Relaxed structures from a DFT study of the reaction O-H* + Zr(NMe2)4 → O-Zr(NMe2)3* + HNMe2 (first ligand exchange) on amorphous HfO2 with 6.7 OH per nm²

They can include metastable forms and reference structures, such as a clean host or a free molecule. Learned potentials proposed many of the starting structures, and made any amorphous part.

A slab (C6H31Hf28N3O63Zr), relaxed in r2SCAN+rVV10 with the first 49 atoms held:
132
Lattice="11.0452 0 0 -0.3012 10.8186 0 0 0 35" pbc="T T F"
H 3.936 6.808 6
O 4.146 7.474 6.655
H 0.503 1.544 7.021
H 2.618 3.776 7.006
O 1.034 0.885 7.479
O 1.971 3.436 7.627
H 6.892 8.544 7.691
O 1.544 9.102 7.87
O 9.528 8.735 8.066
Hf 3.057 7.979 8.209
H 4.377 10.627 8.22
O 2.018 6.307 8.3
O 4.565 9.685 8.312
O 6.901 8.256 8.61
Hf -0.088 9.996 8.558
O 10.165 4.413 8.75
Hf 2.333 1.742 8.914
O 4.261 1.958 8.916
Hf 1.026 4.792 8.981
H 6.879 6.044 8.958
O 9.872 0.572 9.287
O 6.962 5.309 9.578
O 7.57 2.533 9.751
Hf 8.725 8.243 9.782
O 1.72 0.124 9.932
Hf 5.617 9.168 10.042
O 1.548 3.061 10.13
Hf 8.717 4.309 10.109
O 3.958 7.954 10.117
Hf 5.618 2.347 10.356
O 9.403 6.454 10.39
O 10.53 9.066 10.431
O 5.564 0.263 10.567
Hf 8.797 1.012 10.78
O 7.66 9.826 10.836
O 0.983 5.385 10.872
O 5.046 4.194 10.951
O 6.887 7.56 10.973
O 9.74 2.813 11.216
Hf 6.206 5.764 11.69
O 1.466 8.172 11.661
Hf 0.732 10.249 11.7
Hf -0.152 6.857 11.828
Hf 0.517 3.438 11.92
O 7.726 4.499 11.956
O 4.279 2.08 12.061
O 6.846 1.814 12.203
Hf 3.387 7.977 12.179
O 5.192 9.052 12.168
O 9.977 0.171 12.248
O 4.171 6.127 12.342
O 0.999 1.497 12.355
Hf 5.156 0.301 12.63
O 10.284 5.044 12.599
O 2.785 10.195 12.552
Hf 7.378 8.699 12.748
Hf 4.027 3.957 12.822
O 9.416 8.1 12.799
O 2.056 4.016 13.194
O 6.744 6.9 13.476
O 6.693 10.466 13.487
Hf 7.475 3.152 13.584
O 5.801 4.314 13.594
O 0.441 9.911 13.728
O 0.408 6.852 13.926
Hf 10.77 1.067 13.982
O 8.844 1.724 14.232
O -0.074 3.153 14.228
O 3.017 8.139 14.251
O 4.47 0.085 14.534
Hf 10.223 5.128 14.581
Hf 10.135 8.617 14.747
O 3.871 2.806 14.827
O 8.295 4.698 14.813
O 7.944 8.78 14.838
Hf 2.252 10.104 14.753
O 6.546 1.914 15.049
H 5.797 4.884 14.981
Hf 7.888 0.155 15.146
O 1.55 1.213 15.078
O 3.273 5.364 15.146
Hf 1.881 3.262 15.155
Hf 1.899 6.848 15.34
Hf 7.434 6.701 15.389
O 9.613 10.537 15.393
O 9.48 6.842 15.594
O 0.735 5.033 15.884
O 5.901 5.325 15.893
O 1.007 8.664 15.858
Hf 4.855 1.457 15.962
O 3.386 -0.001 16.697
O 6.488 0.024 16.698
H 9.168 2.204 16.713
Hf 4.16 4.87 16.915
O 6.745 7.645 16.995
O 2.566 3.573 17.085
H 6.048 9.951 17.056
H 9.102 3.844 17.347
H 2.729 0.161 17.38
H 0.068 0.725 17.443
O 5.137 2.997 17.433
O 2.483 6.365 17.383
C 9.443 2.829 17.579
H 6.198 7.153 17.632
H 6.046 3.144 17.719
N 10.865 2.798 17.837
H 0.192 7.98 17.908
Zr 0.942 4.549 18.117
H 2.652 7.004 18.082
C 0.258 1.472 18.228
H 9.515 7.753 18.256
H 1.331 1.483 18.439
H 8.857 2.47 18.443
O 4.984 5.874 18.438
C 10.535 7.521 18.603
N 10.754 6.1 18.697
H 10.793 1.131 19.143
H 3.079 2.596 19.35
H 8.788 5.589 19.332
H 4.657 6.001 19.33
C 9.838 5.491 19.647
H 10.654 8.006 19.587
H 10.041 4.415 19.767
N 2.077 4.372 19.865
C 3.012 3.308 20.173
H 4.03 3.694 20.351
H 9.932 5.94 20.648
H 1.385 6.165 20.717
C 2.081 5.352 20.931
H 2.714 2.764 21.082
H 3.084 5.793 21.078
H 1.803 4.906 21.898

A slab (C6H31Hf28N3O63Zr), relaxed in r2SCAN+rVV10 with the first 49 atoms held:
132
Lattice="11.0452 0 0 -0.3012 10.8186 0 0 0 35" pbc="T T F"
H 3.936 6.808 6
O 4.147 7.473 6.655
H 0.503 1.544 7.021
H 2.618 3.776 7.005
O 1.034 0.885 7.479
O 1.971 3.436 7.627
H 6.892 8.544 7.691
O 1.544 9.102 7.869
O 9.528 8.735 8.066
Hf 3.057 7.979 8.209
H 4.377 10.627 8.22
O 2.018 6.307 8.3
O 4.565 9.685 8.311
O 6.901 8.257 8.61
Hf -0.088 9.996 8.559
O 10.165 4.413 8.75
Hf 2.333 1.742 8.914
O 4.261 1.958 8.916
Hf 1.026 4.792 8.981
H 6.879 6.044 8.958
O 9.872 0.572 9.287
O 6.962 5.309 9.578
O 7.571 2.533 9.751
Hf 8.725 8.243 9.782
O 1.72 0.124 9.932
Hf 5.617 9.168 10.042
O 1.548 3.061 10.13
Hf 8.717 4.309 10.109
O 3.958 7.954 10.117
Hf 5.618 2.347 10.356
O 9.403 6.454 10.389
O 10.53 9.066 10.431
O 5.564 0.263 10.567
Hf 8.797 1.012 10.78
O 7.66 9.826 10.836
O 0.983 5.385 10.872
O 5.046 4.194 10.951
O 6.887 7.56 10.973
O 9.74 2.813 11.216
Hf 6.206 5.764 11.69
O 1.466 8.172 11.661
Hf 0.733 10.249 11.7
Hf -0.152 6.857 11.828
Hf 0.517 3.438 11.92
O 7.726 4.499 11.956
O 4.279 2.079 12.061
O 6.846 1.814 12.203
Hf 3.387 7.977 12.179
O 5.192 9.052 12.168
O 9.964 0.154 12.259
O 0.983 1.477 12.341
O 4.175 6.113 12.333
O 2.797 10.174 12.549
Hf 5.151 0.301 12.643
O 10.299 5.039 12.601
Hf 7.392 8.701 12.738
Hf 4.031 3.999 12.781
O 9.419 8.089 12.794
O 2.086 3.873 13.151
O 6.749 6.889 13.467
O 6.695 10.456 13.482
Hf 7.478 3.128 13.609
O 5.779 4.27 13.624
O 0.462 9.901 13.734
O 0.406 6.865 13.921
Hf 10.787 1.056 13.985
O 8.863 1.726 14.233
O -0.077 3.152 14.225
O 3.029 8.108 14.244
O 4.425 0.169 14.529
Hf 10.23 5.154 14.586
O 8.283 4.709 14.805
Hf 10.174 8.6 14.755
O 7.961 8.768 14.825
Hf 2.269 10.094 14.762
H 5.804 4.931 14.924
O 3.211 5.181 14.994
Hf 7.917 0.138 15.129
O 1.564 1.22 15.074
O 6.569 1.864 15.076
Hf 1.846 3.306 15.14
O 3.892 2.851 15.239
Hf 7.437 6.712 15.366
Hf 1.947 6.794 15.365
O 9.635 10.524 15.394
O 9.473 6.844 15.623
O 0.758 5.043 15.822
O 5.874 5.369 15.856
O 1.011 8.6 15.873
Hf 4.954 1.349 16.128
H 9.091 2.852 16.703
Hf 4.201 4.553 16.722
O 3.125 10.7 16.716
O 6.232 10.675 16.668
O 6.647 7.733 16.923
H 6.149 9.739 16.941
O 2.352 3.54 17.226
O 3.057 6.424 17.154
H 5.985 7.261 17.435
O 5.159 2.822 17.53
H 2.527 10.762 17.466
H 8.144 1.62 17.567
H 1.68 4.109 17.619
C 8.819 2.474 17.703
H 9.38 5.077 17.766
H 2.97 6.853 18.007
H 9.736 2.087 18.177
N 8.185 3.492 18.508
O 4.941 5.056 18.622
C 9.073 4.615 18.718
H 4.97 5.868 19.129
H 7.261 0.408 19.16
H 9.997 4.31 19.238
Zr 6.265 3.389 19.263
H 8.588 5.387 19.32
H 5.452 10.43 19.614
C 6.52 0.328 19.958
N 5.958 1.616 20.288
H 6.717 10.691 20.828
N 6.312 4.627 20.945
H 4.59 5.832 21.019
H 4.163 0.864 21.131
H 8.029 3.462 21.325
C 5.018 1.512 21.381
H 4.624 2.497 21.647
C 5.501 5.624 21.589
H 6.037 6.576 21.737
C 7.411 4.229 21.806
H 8.072 5.077 22.041
H 5.49 1.086 22.281
H 5.168 5.295 22.587
H 7.056 3.809 22.761
